[r²SCAN with HSE06 band edges] titanite-type CaGe2O5 (C2/c, monoclinic), Vac_Ge, site 4e at 0 0.69 0.25 (remark: further charges may be stable): unpaired electrons (charge +3) = 1, unpaired electrons (charge +2) = 0.00, unpaired electrons (charge +1) = 1, unpaired electrons (charge 0) = 0.00, unpaired electrons (charge -2) = 0.00, unpaired electrons (charge -3) = 1
[r²SCAN+rVV10 with HSE06 band edges] chalcopyrite In0.5Al0.5As, Vac_In (remark: further charges may be stable): unpaired electrons (charge +1) = 0.00, unpaired electrons (charge -2) = 1, unpaired electrons (charge -3) = 0.00
[HSE06 hybrid DFT] BiCrO3 (Pnma), (100) surface, ending in 2 O over Bi, from the bulk band edges: ionization energy = 5.8 eV
[r2SCAN meta-GGA] VRuAs (F-43m), (111) surface, ending in V over Ru, from the bulk band edges: ionization energy = 4.0 eV
[r2SCAN meta-GGA] RbCuO2 (Cmcm, orthorhombic), (010) surface plane, terminated by Rb over 2 O, from the bulk band edges: ionization energy = 3.2 eV
[r²SCAN+rVV10] NdScSb (I4/mmm), (103) surface, ending in half a plane of Sc over Sb: outer atoms move out from slab middle (Sc) = -0.10 Å
[HSE06 hybrid DFT] MgZn2S3 (Cmc2_1, orthorhombic), (110) surface plane, terminated by Zn2S2 over MgZnS2, from the bulk band edges: electron affinity = 3.2 eV
[HSE06 hybrid DFT] Eu2TeBr2 (R-3m, rhombohedral): computed layer band gap = 2.19 eV